Computed values

crystal, space group, case, functional, remark, result
ordered AlP₀.₅As₀.₅, "P4̄m2, no. 115", "neutral aluminum vacancy, 32-atom supercell, elemental reference states", LDA, doubtful: it includes the strain energy of another functional's geometry, E_f 4.97 eV
ordered NiCl₁.₅Br₀.₅, "C2/m, no. 12", -, LDA, -, largest atomic spin magnetic moment 1.375 Bohr magnetons
AgLiTaNbO₆, "R3, no. 146", -, MACE-MPA-0 (machine-learned potential), -, average volume per atom 12.0 Å^3/atom
In₃PAsSb, "Imm2, no. 44", "(010) face, 4.4 Å thick", TPSS, -, theoretical energy band gap 1.09 eV
MgCdAsCl, "P3m1, no. 156", "(112̄0) face, 6.6 Å thick", PBEsol+D3, -, VBM depth below vacuum 5.01 eV
barium bismuth antimonide (Ba₄BiSb), "I4mm, no. 107", -, GGA-PBEsol, -, cell length a 5.183 Å; c-axis length 18.93 Å; D_calc 5.748 g/cc; mean nearest-neighbour distance 3.545 Å; mean nearest-neighbour (NN) distance of barium for a coordination number of 5 3.675 Å
Tl₂CdGeTe₄, "I4̄2m, no. 121", "(100) face, 4.2 Å thick", PW91, -, electron affinity (EA) 4.34 eV
intermetallic FeNi₂, "Pmmm, no. 47", "(110) face, 4.0 Å thick", EAM (force field), -, surface energy σ 1.67 J/m^2
D03 Fe₃Co, -, "(110) face, 4.0 Å thick", GGA-PBE, doubtful, spin polarisation near the Fermi level -52.31 %
zirconium tin sulfide (ZrSnS₄), "P2/m, no. 10", "selenium dopant on a sulfur site (next to 2 Sn and 1 Zr), 1 in every 16 substituted", PBE+D3(BJ), -, substitution energy 0.31 eV
YNi₂B₂C, "I4/mmm, no. 139", "(100) face, 7.1 Å thick", GGA-PBE, -, D(E) averaged from about 0.2 eV below to about 0.2 eV above EF 0.510 states/eV per atom
Pb₃Se₂Te, "C2/m, no. 12", "(010) face, 20.2 Å thick", r²SCAN, -, VBM depth below vacuum 4.82 eV